1. amorphous InGaZnO4 of low density (5.53 g/cm³), O atom (bonded to 1 In, 1 Ga and 2 Zn; 2.71 Å from the defect) at an O vacancy holding one H (charge +1; as H on metal; the missing O was bonded to 1 In and 2 Ga; nearest metals Ga at 1.7 Å, In at 2.2 Å, Ga at 2.5 Å, Zn at 3.0 Å and Ga at 3.5 Å): HSE06 on r2SCAN geometries (remark: such values missed their lab check; a learned potential made the glass) quadrupole coupling C_Q of ¹⁷O 1.32 MHz